DFT results

SrAl (P63/mmc, hexagonal); MS-PBEl; density of states within about 0.2 eV of the Fermi level 0.538 states/eV per atom